First-principles data

| Compound | Symmetry | Method | Heat of formation [eV atom⁻¹] |
|---|---|---|---|
| strontium zinc copper oxide Sr₃ZnCuO₅ | Imm2 | r2SCAN | -2.25 |
| francium gold selenide FrAuSe | Cmcm | r2SCAN | -0.85 |
| In₄Al₂AsSb₅ | P3m1 | TM | -0.03 |
| CaAg2Te2 | P-3m1 | r2SCAN | -0.82 |